First-principles data

monoclinic K2Na3Au5H15 (#12) | r2SCAN with independent particles and HSE06's gap | photovoltaic efficiency limit for an absorber thickness of 50 nm: 24.6 %